DFT results

Task: estimate the r2SCAN-L result for PtNiRh4La2B2 in I4/mmm.
Answer: electronic DOS in a window of about ±0.4 eV centered on the Fermi energy 0.237 states/eV per atom and mixing enthalpy with respect to P4/mmm LaRh2PtB and P4/mmm LaRh2NiB -1.661 meV atom⁻¹